{"formula": "p(2×1)-O/Mo(110) (0.5 ML, threefold hollow)", "case": "C atom (in C9H17HfN2; bonded to 3 H and N; one of 4 alike) of reacted HfCp(NMe2)3 (split into C9H17HfN2 (on Mo and O) and C2H6N (on Mo)), surface concentration Γ = 0.89 nm⁻²", "xc": "r2SCAN ΔSCF on r2SCAN+rVV10 geometries", "remark": "not checked against measurements; other products may be lower", "E_B(C 1s) + Φ(adsorbate-free surface) − E_B(C 1s, C bonded to 3 H and N in gas-phase HfCp(NMe2)3) [eV]": -0.54, "initial-state part of the C 1s shift (relative to C bonded to 3 H and N in gaseous HfCp(NMe2)3, after adding the adsorbate-free surface's work function) [eV]": 1.33, "final-state (screening) part of the C 1s shift (relative to C bonded to 3 H and N in gaseous HfCp(NMe2)3, after adding the adsorbate-free surface's work function) [eV]": -1.87}
{"formula": "Si(100)-(2×1), with one OH and one H on each dimer, and every OH on the same side of the row", "case": "C atom (bonded to 3 H and Al; one of 3 alike) of intact adsorbed AlMe3, coverage 0.85 per nm²", "xc": "PBEsol ΔSCF on r2SCAN+rVV10 geometries", "remark": "not checked against measurements; at best metastable, as a reacted form is lower", "C 1s binding energy shift relative to C bonded to 3 H and Al in gas-phase trimethylaluminum [eV]": -2.32}
{"formula": "SiO₂(101) (α-cristobalite, single SiOH: 4.9 nm⁻²)", "case": "C atom (in C7H19HfN2O; bonded to 3 H and N; 3.1 Å above the adsorbate-free surface's top heavy atom) of the adsorbed product of the step O-Hf(NEtMe)3* + MeOH → O-Hf(NEtMe)2(OMe)* + HNEtMe (earlier: Hf(NEtMe)4 binds at O-H and loses NEtMe as HNEtMe), surface concentration Γ = 0.61 nm⁻²", "xc": "HSE06 ΔSCF on r2SCAN+rVV10 geometries", "remark": "not checked against measurements; the product may have lower forms", "C 1s CLS (reference: C bound to 3 H and 1 N in gas-phase TEMAHf) [eV]": 0.36}
{"formula": "clean RuAl(110)", "case": "C atom (in C2H6Al; bonded to 3 H and Al) of reacted AlHMe2 (split into C2H6Al (on Ru) and H (on Ru)), surface concentration Γ = 1.00 nm⁻²", "xc": "r2SCAN ΔSCF on r2SCAN+rVV10 geometries", "remark": "not checked against measurements; other products may be lower", "core-level C 1s binding-energy shift (relative to C bonded to 3 H and Al in gaseous AlHMe2, after adding the adsorbate-free surface's work function) [eV]": -1.46, "initial-state part of the C 1s shift (relative to C bonded to 3 H and Al in gaseous AlHMe2, after adding the adsorbate-free surface's work function) [eV]": 0.50, "final-state (screening) part of the C 1s shift (relative to C bonded to 3 H and Al in gaseous AlHMe2, after adding the adsorbate-free surface's work function) [eV]": -1.96}
{"formula": "nitrided SiO₂ film on the polar 4H-SiC surfaces", "case": "C atom (bonded to 1 H at 1.10 Å and 3 Si at 1.92 to 2.15 Å; 2.2 Å from the defect's centre; 0.9 Å into the amorphous SiO2 from the interface at the Si face (0001) of 4H-SiC) at an O vacancy (charge +2; 2.0 Å into the amorphous SiO2 from the interface at the Si face (0001) of 4H-SiC) in a stack", "xc": "HSE06 ΔSCF", "remark": "atoms' shifts narrowly missed their lab check; one small model of the interface; atoms move off their sites; includes this model's interface dipole", "C 1s XPS peak shift toward higher binding energy relative to the mean line inside defect-free 4H-SiC [eV]": 1.42}
{"formula": "cubic diamond (carbon)", "case": "complex of substitutional aluminum and a lattice vacancy, charge -3, atom: C with 3 C at 1.51 to 1.52 Å and 1 Al at 2.00 Å, 2.0 Å from the defect", "xc": "r2SCAN ΔSCF", "remark": "such values missed their lab check", "C 1s XPS chemical shift relative to the defect-free host [eV]": -4.84, "initial-state component of the carbon 1s XPS chemical shift, referenced to the defect-free host [eV]": -4.89, "final-state relaxation contribution to the C 1s BE shift from the perfect-lattice value [eV]": 0.05}
{"formula": "bare Ir(111) surface", "case": "C atom (bonded to 3 H and Si; one of 3 alike) of intact adsorbed SiMe3(NMe2), surface concentration Γ = 0.98 nm⁻²", "xc": "r2SCAN ΔSCF on r2SCAN+rVV10 geometries", "remark": "not checked against measurements", "C 1s BE shift from C attached to 3 H and one Si in TMSDMA vapor, after addition of the adsorbate-free substrate's work function [eV]": -0.39, "initial-state contribution to the C 1s core-level shift relative to C bonded to 3 H and Si in gas-phase SiMe3(NMe2), with the work function of the adsorbate-free surface added [eV]": 1.67, "final-state component of the C 1s CLS vs C bonded to 3 H and Si in Me3SiNMe2(g), with the adsorbate-free surface work function Φ added [eV]": -2.06}
{"formula": "bare C54-TiSi2(001)", "case": "C atom (bonded to O and Co, and to Si and Ti of the surface) of intact adsorbed CoCp(CO)2, coverage 0.64 per nm²", "xc": "PBEsol ΔSCF on r2SCAN+rVV10 geometries", "remark": "not checked against measurements; the thin slab distorts; the surface is metastable, as it has a lower form; at best metastable, as a reacted form is lower; a bond of the surface opens", "C 1s BE shift with respect to C bonded to O and Co in CoCp(CO)2 vapor, with the adsorbate-free surface's WF added [eV]": -3.71}
{"formula": "bare Co(0001) surface", "case": "C atom (in C2H5S; bonded to 3 H and C) of the adsorbed product of the step EtSH → SEt* + H* (EtSH dissociates at a bond to H), surface concentration Γ = 1.19 nm⁻²", "xc": "RPBE ΔSCF on r2SCAN+rVV10 geometries", "remark": "not checked against measurements; the product may have lower forms; the hole is probably overscreened in this small cell", "core-level C 1s binding-energy shift (relative to C bonded to 3 H and C in gaseous EtSH, after adding the adsorbate-free surface's work function) [eV]": -1.22}
{"formula": "4H-silicon carbide", "case": "complex of nitrogen substituting for carbon and a nitrogen interstitial, 4H polytype, charge 0, on the C site with 4 Si at 1.88 to 1.90 Å, atom: C with 4 Si at 1.90 to 1.92 Å, 3.1 Å from the defect", "xc": "HSE06 ΔSCF on r2SCAN geometries", "remark": "such values missed their lab check", "C 1s BE shift referenced to the same crystallographic site in the pristine host [eV]": 0.29, "ΔE_B(C 1s) relative to the perfect-crystal C site average [eV]": 0.32}
{"formula": "bare Rh(111) surface", "case": "C atom (bonded to O and 2 C, and to Rh of the surface; C-O 1.40 Å, C-C 1.44 to 1.51 Å, C-surface Rh 2.08 Å) of intact adsorbed hexafluoroacetylacetone (enol), surface concentration Γ = 1.01 nm⁻²", "xc": "RPBE ΔSCF on r2SCAN+rVV10 geometries", "remark": "not checked against measurements", "core-level C 1s binding-energy shift (relative to C bonded to O and 2 C in gaseous Hhfac, 1.31, 1.36 and 1.52 Å from its heavy neighbours, after adding the adsorbate-free surface's work function) [eV]": -3.13}
{"formula": "hydroxylated α-Al₂O₃(0001) slab carrying 15.3 bridging OH groups per square nanometer of surface", "case": "C atom (in C2H5S; bonded to 2 H, C and S) of the adsorbed product of the step OH* + EtSH → SEt* + H2O, surface concentration Γ = 0.73 nm⁻²", "xc": "PBEsol ΔSCF on r2SCAN+rVV10 geometries", "remark": "not checked against measurements; the product may have lower forms", "core-level C 1s binding-energy shift (relative to C bonded to 2 H, C and S in gaseous EtSH) [eV]": -2.36}
{"formula": "bare Ru(0001) surface", "case": "C atom (bonded to 2 C and N, and to Ru of the surface; C-C 1.42 to 1.44 Å, C-N 1.42 Å, C-surface Ru 2.35 Å) of intact adsorbed benzotriazole, surface concentration Γ = 0.99 nm⁻²", "xc": "PBEsol ΔSCF on r2SCAN+rVV10 geometries", "remark": "not checked against measurements", "core-level C 1s binding-energy shift (relative to C bonded to N and 2 C in gaseous benzotriazole, 1.36, 1.39 and 1.41 Å from its heavy neighbours, after adding the adsorbate-free surface's work function) [eV]": -1.05}
{"formula": "β-Si3N4(0001) with 6.0 NH2 and 6.0 NH per nm²", "case": "C atom (in C8H8O2Ru; bonded to 2 H and 2 C; one of 2 alike) of the adsorbed product of the step Ru(chd)(CO)3 → Ru(chd)(CO)2* + CO (chd = 1,3-cyclohexadiene), coverage 0.67 per nm²", "xc": "HSE06 ΔSCF on r2SCAN+rVV10 geometries", "remark": "not checked against measurements; the product may have lower forms", "core-level C 1s binding-energy shift (relative to C bonded to 2 H and 2 C in gaseous Ru(chd)(CO)3) [eV]": -1.88}
{"formula": "AlN(101̄0) with one NH₂ adsorbed at each top-layer Al site and one H at each top-layer N site", "case": "C atom (in C3H9AlNO; bonded to H, O and 2 C) of the adsorbed product of the step N-AlMe(OiPr)* + NH3 → N-Al(NH2)(OiPr)* + CH4 (earlier: AlMe2(OiPr) monomer binds at N-H and loses Me as CH4), surface concentration Γ = 1.08 nm⁻²", "xc": "r2SCAN ΔSCF on r2SCAN+rVV10 geometries", "remark": "not checked against measurements; the product may have lower forms", "shift in carbon 1s binding energy from that of carbon bonded to H, O and 2 C in an isolated AlMe2(OiPr) molecule [eV]": -0.95, "initial-state part of the C 1s shift (relative to C bonded to H, O and 2 C in gaseous AlMe2(OiPr)) [eV]": 0.08, "final-state (screening) part of the C 1s shift (relative to C bonded to H, O and 2 C in gaseous AlMe2(OiPr)) [eV]": -1.03}
{"formula": "clean m-ZrO₂(1̄11)", "case": "C atom (in C9H24HfN3; bonded to 3 H and C; one of 3 alike) of the adsorbed product of the step Hf(NEtMe)4 → Hf(NEtMe)3* + NEtMe*, surface concentration Γ = 0.75 nm⁻²", "xc": "r2SCAN ΔSCF on r2SCAN+rVV10 geometries", "remark": "not checked against measurements; the product may have lower forms", "BE(C 1s) − BE(C 1s of C bonded to 3 H and one C in Hf(NEtMe)4 gas) [eV]": -0.15, "initial-state part of the C 1s shift (relative to C bonded to 3 H and C in gaseous Hf(NEtMe)4) [eV]": 0.80, "final-state (screening) part of the C 1s shift (relative to C bonded to 3 H and C in gaseous Hf(NEtMe)4) [eV]": -0.95}
{"formula": "HfO₂(1̄11) (monoclinic, hydroxylated, 2.3 terminal OH nm⁻² + 2.3 bridging OH nm⁻²)", "case": "C atom (in C9H21O3Ti; bonded to H, O and 2 C; one of 3 alike) of the adsorbed product of the step O-H* + Ti(OiPr)4 → O-Ti(OiPr)3* + iPrOH, surface concentration Γ = 0.76 nm⁻²", "xc": "PBEsol ΔSCF on r2SCAN+rVV10 geometries", "remark": "not checked against measurements; the product may have lower forms", "core-level C 1s binding-energy shift (relative to C bonded to H, O and 2 C in gaseous Ti(OiPr)4) [eV]": -0.47}
{"formula": "clean NiAl(110)", "case": "C atom (in C2H5; bonded to 3 H and C) of reacted GaEt3 (split into C4H10Ga (on Al and Ni) and C2H5 (on Al and Ni)), surface concentration Γ = 1.08 nm⁻²", "xc": "r2SCAN ΔSCF on r2SCAN+rVV10 geometries", "remark": "not checked against measurements; other products may be lower", "binding-energy shift of the C 1s photoemission line, vacuum-referenced by adding the adsorbate-free surface's work function, relative to C attached to 3 H and one C in gas-phase GaEt3 [eV]": -0.88, "initial-state part of the C 1s shift (relative to C bonded to 3 H and C in gaseous GaEt3, after adding the adsorbate-free surface's work function) [eV]": 1.37, "final-state (screening) part of the C 1s shift (relative to C bonded to 3 H and C in gaseous GaEt3, after adding the adsorbate-free surface's work function) [eV]": -2.25}
{"formula": "hydroxylated wurtzite ZnO(0001), with 5.6 bridging OH per nm²", "case": "C atom (in CH3O3S; bonded to 3 H and S) of the adsorbed product of the step OH* + MeSO3H → O3SMe* + H2O, coverage 0.92 per nm²", "xc": "PBEsol ΔSCF on r2SCAN+rVV10 geometries", "remark": "not checked against measurements; the slab has an unscreened polarization field; the product may have lower forms", "C 1s binding energy shift with respect to C bound to 3 H and one S in gaseous methanesulfonic acid [eV]": -2.13}
{"formula": "bare W(110) surface", "case": "C atom (in C8H13Pt; bonded to H and 2 C, and to 2 W of the surface; one of 2 alike) of reacted Pt(MeCp)Me3 (split into C8H13Pt (on W) and CH3 (on W)), surface concentration Γ = 0.88 nm⁻²", "xc": "r2SCAN ΔSCF on r2SCAN+rVV10 geometries", "remark": "not checked against measurements; other products may be lower", "core-level C 1s binding-energy shift (relative to C bonded to H, 2 C and Pt in gaseous Pt(MeCp)Me3, 1.43, 1.43 and 2.33 Å from its heavy neighbours, after adding the adsorbate-free surface's work function) [eV]": -0.75, "initial-state part of the C 1s shift (relative to C bonded to H, 2 C and Pt in gaseous Pt(MeCp)Me3, 1.43, 1.43 and 2.33 Å from its heavy neighbours, after adding the adsorbate-free surface's work function) [eV]": 1.68, "final-state (screening) part of the C 1s shift (relative to C bonded to H, 2 C and Pt in gaseous Pt(MeCp)Me3, 1.43, 1.43 and 2.33 Å from its heavy neighbours, after adding the adsorbate-free surface's work function) [eV]": -2.43}
{"formula": "clean CoSi₂(111) with the surface stacking sequence Si/Co/Si", "case": "C atom (bonded to 2 H, C and S) of intact adsorbed EtSH, surface concentration Γ = 0.91 nm⁻²", "xc": "RPBE ΔSCF on r2SCAN+rVV10 geometries", "remark": "not checked against measurements", "core-level C 1s binding-energy shift (relative to C bonded to 2 H, C and S in gaseous EtSH, after adding the adsorbate-free surface's work function) [eV]": -1.56}
{"formula": "bare amorphous InGaZnO4", "case": "C atom (in C2H3O2; bonded to 2 O and C) of reacted acetic acid (split into C2H3O2 (on In and Zn) and H (on O)), coverage 0.86 per nm²", "xc": "PBEsol ΔSCF on r2SCAN+rVV10 geometries", "remark": "not checked against measurements; one small patch, and a learned potential made the glass; other products may be lower; less sure, as electrons probably drifted into a level that the hole pulls down", "C 1s binding energy shift relative to C bonded to 2 O and C in gas-phase AcOH [eV]": -0.68}
{"formula": "bare Al(111) surface", "case": "C atom (in C2H6In; bonded to 3 H and In; one of 2 alike) of reacted InMe3 (split into C2H6In (on Al) and CH3 (on Al)), surface concentration Γ = 0.91 nm⁻²", "xc": "r2SCAN ΔSCF on r2SCAN+rVV10 geometries", "remark": "not checked against measurements; other products may be lower", "work-function-corrected C 1s BE shift (adsorbate-free surface Φ added) relative to C coordinated to 3 H and one In in trimethylindium (TMI) vapor [eV]": -1.95, "initial-state part of the C 1s shift (relative to C bonded to 3 H and In in gaseous InMe3, after adding the adsorbate-free surface's work function) [eV]": 0.31, "final-state (screening) part of the C 1s shift (relative to C bonded to 3 H and In in gaseous InMe3, after adding the adsorbate-free surface's work function) [eV]": -2.26}
{"formula": "clean (100) facet of the cubic polymorph of TaN (distorted structure)", "case": "C atom (bonded to 3 H and N; one of 6 alike) of intact adsorbed HfCp(NMe2)3, surface concentration Γ = 0.65 nm⁻²", "xc": "PBEsol ΔSCF on r2SCAN+rVV10 geometries", "remark": "not checked against measurements; the thin slab distorts; the surface is metastable, as it has a lower form; the slab is probably too thin, so it may be 0.4 eV off; a bond of the surface opens", "E_B(C 1s) + Φ(adsorbate-free surface) − E_B(C 1s, C bonded to 3 H and N in gas-phase HfCp(NMe2)3) [eV]": -1.25}